Calculated properties

Task: estimate the Boltzmann equation in r2SCAN result for VMg2N3 (Pna21) (temperature: 300, grain: 20).
Answer: directionally averaged lattice thermal conductivity κL at 300 K from the r2SCAN phonon BTE 36.14 W m-1 K-1, lowest directional κL at 300 K (r2SCAN, phonon BTE) 34.33 W m-1 K-1, max-to-min anisotropy ratio of the phonon thermal conductivity at 300 K from r²SCAN BTE calculations 1.08, ⟨Γ/ω⟩ (phonon BTE, r2SCAN, 300 K) 0.6 %, relative coherence contribution to the lattice thermal conductivity at 300 K (BTE, r2SCAN) 1 % and r2SCAN lattice thermal conductivity at 300 K for a grain size of 20 nm 8.7 W m-1 K-1